DFT results

Q: What does r2SCAN give for SrTiO3 (P4mm, No. 99) (remark: has imaginary modes)?
A: The most imaginary phonon frequency is -56 cm-1, the highest phonon frequency is 843 cm-1 and the highest longitudinal phonon frequency at gamma is 781 cm-1.